DFT results

We ran PBEsol on a neutral Si vacancy (next to 3 Ni, 6 Si and 1 Ti) in Ti2CoNi2Si10 (R-3m) (45-atom cell) and found that its density of states within about 0.4 eV of the Fermi level is 0.356 states/eV per atom.

We ran LDA on a (100) slab of SrLaSi₄ (I4̄m2) (8.7 Å film) (remark: doubtful: it includes the strain energy of another functional's geometry) and found that its surface energy is 1.10 J/m².

When Sr₈Bi₃SbO₂ (Amm2) is calculated with r²SCAN+D4 (remark: doubtful: it includes the strain energy of another functional's geometry), the energy of mixing from Sr4Bi2O and Sr4Sb2O in the I4/mmm structure is -0.984 meV/atom.

When a (110) slab of Al₂SiTe (I4̄2d) (10.5 Å film) is calculated with r2SCAN, the electron affinity is 4.41 eV.